r2SCAN+rVV10 predicts that Y3Au3Bi4 [I-43d] has an average Bader volume of Y of 16.8 Å³, an average Bader volume of Au of 26.7 Å³ and an average Bader volume of Bi of 31.0 Å³.

r2SCAN+rVV10 predicts that C18H12N2O6 [P-1] has an average Bader volume of C of 10.3 Å³, an average Bader volume of H of 6.1 Å³, an average Bader volume of O of 15.8 Å³ and an average Bader volume of N of 6.8 Å³.

r2SCAN predicts that Ca4PdAu3 [Pmm2] has an average Bader volume of Ca of 14.7 Å³, an average Bader volume of Pd of 33.4 Å³ and an average Bader volume of Au of 35.3 Å³.

r2SCAN+rVV10 gives RbLi2SbI6 [R-3] an average Bader volume of Rb of 30.0 Å³, an average Bader volume of Li of 4.2 Å³, an average Bader volume of Sb of 22.8 Å³ and an average Bader volume of I of 50.9 Å³.

r2SCAN predicts that Sc2SiSe [Cmcm] has an average Bader volume of Sc of 11.6 Å³, an average Bader volume of Si of 24.9 Å³ and an average Bader volume of Se of 28.7 Å³.

r2SCAN predicts that ZrV2Al5 [I4/mmm] has an average Bader volume of Zr of 16.4 Å³, an average Bader volume of V of 13.9 Å³ and an average Bader volume of Al of 16.3 Å³.

r2SCAN predicts that SrB5O7F3 [Cmc21] has an average Bader volume of Sr of 16.1 Å³, an average Bader volume of B of 1.3 Å³, an average Bader volume of O of 15.0 Å³ and an average Bader volume of F of 15.5 Å³.

r2SCAN gives YMg3Pd [P21/m] an average Bader volume of Y of 18.6 Å³, an average Bader volume of Mg of 15.7 Å³ and an average Bader volume of Pd of 45.8 Å³.

r2SCAN gives Hf4CoRu3 [Pmmm] an average Bader volume of Hf of 13.2 Å³, an average Bader volume of Co of 17.0 Å³ and an average Bader volume of Ru of 21.2 Å³.

r2SCAN predicts that ScNiPt6 [P4/mmm] has an average Bader volume of Sc of 8.9 Å³, an average Bader volume of Ni of 10.1 Å³ and an average Bader volume of Pt of 16.9 Å³.

r2SCAN gives CuAu-ordered GaAlAs2 [P-4m2] an average Bader volume of Ga of 16.6 Å³, an average Bader volume of Al of 7.4 Å³ and an average Bader volume of As of 33.7 Å³.

r2SCAN+rVV10 gives SrCaCdAs2 [Cmc21] an average Bader volume of Sr of 20.8 Å³, an average Bader volume of Ca of 14.1 Å³, an average Bader volume of Cd of 22.4 Å³ and an average Bader volume of As of 37.1 Å³.

r2SCAN+rVV10 gives PtTe5 [Cmmm] an average Bader volume of Pt of 22.2 Å³ and an average Bader volume of Te of 31.5 Å³.

r2SCAN+U predicts that Ca4Mn2Al2O11 [Fmmm] has an average Bader volume of Ca of 11.1 Å³, an average Bader volume of Mn of 6.7 Å³, an average Bader volume of Al of 3.4 Å³ and an average Bader volume of O of 12.9 Å³.

r2SCAN gives YPt2O6 [P-31m] an average Bader volume of Y of 12.8 Å³, an average Bader volume of Pt of 12.1 Å³ and an average Bader volume of O of 12.6 Å³.

r2SCAN+rVV10 gives CsTlGeO2Se [P-1] an average Bader volume of Cs of 36.3 Å³, an average Bader volume of Tl of 31.7 Å³, an average Bader volume of Ge of 10.6 Å³, an average Bader volume of O of 17.6 Å³ and an average Bader volume of Se of 35.8 Å³.

r2SCAN+rVV10 predicts that AuAsSe [P21/c] has an average Bader volume of Au of 23.3 Å³, an average Bader volume of As of 22.2 Å³ and an average Bader volume of Se of 26.0 Å³.

r2SCAN predicts that HfCoGe2 [P4/nmm] has an average Bader volume of Hf of 13.7 Å³, an average Bader volume of Co of 12.2 Å³ and an average Bader volume of Ge of 18.6 Å³.

r2SCAN+rVV10 predicts that Cs3Fe2S4 [Pnma] has an average Bader volume of Cs of 36.1 Å³, an average Bader volume of Fe of 12.1 Å³ and an average Bader volume of S of 33.0 Å³.

r2SCAN gives zinc-blende ZnS [F-43m] an average Bader volume of Zn of 13.1 Å³ and an average Bader volume of S of 26.0 Å³.

r2SCAN gives SrCa2Sc6O12 [P-3] an average Bader volume of Sr of 17.0 Å³, an average Bader volume of Ca of 11.1 Å³, an average Bader volume of Sc of 8.4 Å³ and an average Bader volume of O of 13.7 Å³.

r2SCAN gives Hf2ZrNiPd3As4 [Pm] an average Bader volume of Hf of 13.8 Å³, an average Bader volume of Zr of 13.7 Å³, an average Bader volume of Ni of 13.5 Å³, an average Bader volume of Pd of 18.3 Å³ and an average Bader volume of As of 20.9 Å³.

r2SCAN gives BiSnSbO6 [P-31c] an average Bader volume of Bi of 18.1 Å³, an average Bader volume of Sn of 10.0 Å³, an average Bader volume of Sb of 9.0 Å³ and an average Bader volume of O of 14.4 Å³.

r2SCAN+U gives NiMn2O4 [P1] an average Bader volume of Ni of 9.4 Å³, an average Bader volume of Mn of 8.9 Å³ and an average Bader volume of O of 11.9 Å³.

r2SCAN predicts that CaLaIn [P3m1] has an average Bader volume of Ca of 17.2 Å³, an average Bader volume of La of 29.8 Å³ and an average Bader volume of In of 50.4 Å³.

r2SCAN predicts that La3Ni8Ga [R3m] has an average Bader volume of La of 19.1 Å³, an average Bader volume of Ni of 13.9 Å³ and an average Bader volume of Ga of 16.1 Å³.

r2SCAN+U predicts that NpPu4O10 [I4/m] has an average Bader volume of Np of 15.5 Å³, an average Bader volume of Pu of 15.3 Å³ and an average Bader volume of O of 12.2 Å³.

r2SCAN+U gives Fe3(SO4)4·2H2O [P21/c] an average Bader volume of Fe of 8.2 Å³, an average Bader volume of H of 1.8 Å³, an average Bader volume of S of 3.4 Å³ and an average Bader volume of O of 14.7 Å³.

r2SCAN+U+rVV10 gives RbKV2Cl8 [R-3] an average Bader volume of Rb of 29.6 Å³, an average Bader volume of K of 22.1 Å³, an average Bader volume of V of 11.0 Å³ and an average Bader volume of Cl of 35.0 Å³.

r2SCAN gives Nb4NiGe [P4/mcc] an average Bader volume of Nb of 16.5 Å³, an average Bader volume of Ni of 14.6 Å³ and an average Bader volume of Ge of 17.6 Å³.

r2SCAN gives CsEuZnO3 [Cmcm] an average Bader volume of Cs of 35.0 Å³, an average Bader volume of Eu of 15.8 Å³, an average Bader volume of Zn of 10.8 Å³ and an average Bader volume of O of 17.0 Å³.

r2SCAN+rVV10 gives CaY2ScBi4 [P2/m] an average Bader volume of Ca of 14.6 Å³, an average Bader volume of Y of 17.6 Å³, an average Bader volume of Sc of 13.4 Å³ and an average Bader volume of Bi of 45.2 Å³.